Simulation summary

AcCuAs2 (actinium copper arsenide) (Imm2) by r²SCAN+rVV10 => shear modulus μ 47 GPa, elastic modulus (E) 117 GPa
intermetallic Pt2NiGa (I4/mmm) by r²SCAN => shear modulus μ 76 GPa, elastic modulus (E) 205 GPa
MnAgTeO6 (C2) by r²SCAN+U => shear modulus μ 49 GPa, elastic modulus (E) 130 GPa
MoScBaKO6 (P4_2/mmc) by r²SCAN => shear modulus μ 98 GPa, elastic modulus (E) 244 GPa
NbVAl2Si2 (niobium vanadium aluminum silicide) (C2) by r²SCAN => shear modulus μ 99 GPa, elastic modulus (E) 242 GPa
hafnium diarsenide (Pnma) by r²SCAN => shear modulus μ 80 GPa, elastic modulus (E) 197 GPa
intermetallic YGa3 (P6_3/mmc) by r²SCAN => shear modulus μ 46 GPa, elastic modulus (E) 116 GPa
PtZnGe (platinum zinc germanide) (F-43m) by r²SCAN+rVV10 => shear modulus μ 16 GPa, elastic modulus (E) 46 GPa